Simulation summary

aluminum nitride, Be–vacancy defect pair (BeAl–VN), charge +1, spin 1/2, about Cs symmetry, nucleus: Al with 4 N at 1.88 to 1.91 Å, 3.0 Å from the atom with the most spin, mean of 2 alike by HSE06 (remark: the isotropic part lacks core polarization) -> principal ²⁷Al hyperfine value (smallest in size) 9.21 MHz, principal ²⁷Al hyperfine value (middle in size) 9.30 MHz, principal ²⁷Al hyperfine value (largest in size) 11.8 MHz
theta-aluminum oxide, Hf–Hf defect pair (HfAl–HfAl), charge +1, spin 1/2, on the Al site with 6 O at a mean 1.93 Å and the Al site with 6 O at a mean 1.93 Å, about Cs symmetry, nucleus: Al with 4 O at 1.74 to 1.75 Å, 3.31 Å from the atom with the most spin by HSE06 (remark: the isotropic part lacks core polarization) -> principal ²⁷Al hyperfine value (smallest in size) 9.78 MHz, principal ²⁷Al hyperfine value (middle in size) 10.1 MHz, principal ²⁷Al hyperfine value (largest in size) 12.5 MHz